First-principles data

With r²SCAN ΔSCF on r²SCAN+rVV10 geometries, we obtain for a surface Zr atom (bonded to 6 O, and to Cl of the adsorbate; 1.1 Å below the adsorbate-free surface's top heavy atom; one of 2 alike) beside intact adsorbed AlCl3 on bare (-111) surface of monoclinic ZrO2 (surface concentration Γ = 0.75 nm⁻²) (remark: its lab check passed, but had no case like this; its calibration, in a metal, may not carry over; at best metastable, as a reacted form is lower; less sure for a transition metal in a compound) a Zr 3d5/2 binding energy (referenced to the vacuum level of the adsorbate-free surface, calibrated to one measured line) of 186.88 eV. With PBEsol ΔSCF on r²SCAN+rVV10 geometries, we obtain for a C atom (bonded to 2 H, N and C; one of 4 alike) of intact adsorbed Zr(NEtMe)4 on bare CoSi2(111) slab whose topmost trilayer is Si–Co–Si (surface concentration Γ = 0.91 nm⁻²) (remark: not checked against measurements) a core-level C 1s binding-energy shift (relative to C bonded to 2 H, N and C in gaseous Zr(NEtMe)4, after adding the adsorbate-free surface's work function) of 0.08 eV.